First-principles data

PET-OMAD-S (machine-learned potential) gives the hexagonal ZrPt3 (0001) surface (t_film = 6.9 Å) a surface energy of 1.87 J/m2.